Simulation summary

* the gas-phase silylation Ir(Me-amd)(CO)2 + Si2H6 → Ir(SiH3)(CO)2 + SiH3N(C(CH3)(NCH3))(CH3), Me-amd: N,N'-dimethylacetamidinate: ωB97X-D3(BJ) Ir–Si internuclear separation for the new bond in the first-listed product 2.30 angstrom, Mayer's bond order for the new iridium-silicon bond in the first-listed product 1.12, charge on Ir in the first product from Hirshfeld population analysis -0.03 e, Si-N bond length in the second product (bond formed by the reaction) 1.76 angstrom, Mayer bond index for the Si-N bond formed in the second product 1.14, Hirshfeld charge of the silicon atom in the second product 0.32 e